DFT results

Calculations on the gas-phase reaction ScF2 → ScF + F with PBE0-D3(BJ) yield a d(Sc-F) to the leaving ligand in the reactant of 1.822 Å, a summed Wiberg-Mayer bond order to the departing ligand of 0.84, a relaxed force constant of the dissociating bond of 365 N/m, a net charge on the dissociating ligand in the undissociated reactant from Bader analysis of -0.74 e and a D_e (frozen fragment geometries) of 628 kJ/mol.